DFT results

LAK on r²SCAN geometries run on low-density amorphous InGaZnO4 (5.24 g/cm³), O atom (neighbours Ga at 1.87 Å (which has 4 O), Ga at 1.88 Å (4 O), Zn at 1.99 Å (4 O); 3.12 Å from the defect) at interstitial H (charge -1; as H on metal; nearest metals Ga at 1.5 Å, Zn at 2.7 Å, Ga at 2.8 Å, Ga at 3.0 Å and In at 3.0 Å) (remark: such values missed their lab check; a learned potential made the glass; usually not the lowest form at this charge) finished: ¹⁷O QCC (C_Q) = 4.10 MHz, asymmetry ηQ of the quadrupole coupling tensor = 0.61